{"compound": "CaGd3Y4N8", "space_group": "I4/mmm", "system": "transition: Curie", "method": "r²SCAN", "energy of disordered spins above the order [meV per spin]": 33, "share of their size that disordered spins keep [%]": 100, "change of pressure as the spins disorder [GPa]": 0.2}
{"compound": "MnCo5Pt4", "space_group": "C2", "system": "transition: Curie", "method": "r²SCAN", "energy of disordered spins above the order [meV per spin]": 185, "share of their size that disordered spins keep [%]": 95, "change of pressure as the spins disorder [GPa]": 2.5}
{"compound": "Be₄Ir₃Co", "space_group": "Im3̄m, cubic", "system": "transition: Néel", "method": "r²SCAN", "energy of disordered spins above the order [meV per spin]": 8, "share of their size that disordered spins keep [%]": 111, "change of pressure as the spins disorder [GPa]": 1.2}